Simulation summary

tetragonal MgHfBi in P4/nmm / HSE / calculated band gap 0.00 eV
cubic RbTlRuF6 in F-43m / PBEsol+DMFT / largest lasting moment of a d shell in the paramagnet 1.847 μB / largest instantaneous moment of a d shell 2.080 μB
monoclinic TaW2ReS8 in Cm / r2SCAN-L (remark: doubtful: it includes the strain energy of another functional's geometry) / formation energy -0.85 eV/atom
1T-Sc2CCl2 / r2SCAN+D3(BJ) / volume 18.0 Å³/atom
monoclinic Ca2Au2Ga3Al in Cm / GGA-PBEsol / calculated band gap 0.00 eV
orthorhombic CaIrIn2 in Cmcm / r²SCAN / lattice constant a 4.255 Å / lattice constant b 10.52 Å / lattice constant c 8.032 Å / density 8.534 g/cm³ / mean distance to the nearest neighbour 2.820 Å
rhombohedral ZnIrF6 in R-3 / r²SCAN / shear modulus (Hill average) 24.05 GPa / Young's modulus (Hill average) 59.74 GPa / elastic constant C11 58.94 GPa / elastic constant C12 11.42 GPa / elastic constant C13 36.61 GPa / elastic constant C33 90.97 GPa
cubic SrPtGa in P213 / BEEF-vdW / formation energy -0.83 eV/atom
monoclinic Mn3Cu2IrSi6 in C2/m / r2SCAN-L / density of states within about 0.4 eV of the Fermi level 0.526 states/eV per atom
C3Te2 in Cmce / DFT-LDA (remark: doubtful: it includes the strain energy of another functional's geometry) / formation energy 1.24 eV/atom
TiTe2, two-dimensional (2D) nanosheet / PET-OMat-S (machine-learned potential) / lowest optical phonon at the zone centre (negative if imaginary) 93.69 cm⁻¹
trigonal TaTi3Bi2P2 in P3m1 / HSE / density of states within about 0.2 eV of the Fermi level 0.331 states/eV per atom
rhombohedral NbSi4C5 in R3m / MACE-MPA-0 (machine-learned potential) / volume 11.3 Å³/atom
SiPd2 in I4/mmm, +2.25% shear strain between [100] and [001] / WC (remark: doubtful) / mean Fermi velocity 7.943 10⁵ m/s
Al2Ga2S5Se in C2 / GGA-PBEsol / lowest optical phonon at the zone centre (negative if imaginary) 87.74 cm⁻¹
HfNbS4 in P-3m1, +2.4% uniaxial strain along [1-100] / HISS / density of states within about 0.4 eV of the Fermi level 0.283 states/eV per atom